DFT results

AlN, vacancy–zinc defect pair (V_N–Zn_Al), charge -1, spin 1/2, about Cs symmetry, nucleus: N with 4 Al at 1.87 to 1.91 Å, 4.84 Å from the atom with the most spin, mean of 2 alike; HSE06 hybrid DFT; isotropic part of the nitrogen-14 hyperfine tensor: 17.6 MHz; ¹⁴N dipolar HFCC A_dip (A∥ = A_iso + 2A_dip): 1.63 MHz; e²Qq/h (¹⁴N): 0.14 MHz; η_EFG: 0.69; ∫(ρ↑ − ρ↓) dV over the atom's Voronoi cell: 0.040 electrons; s-orbital spin population in the atom's PAW sphere: 0.006 electrons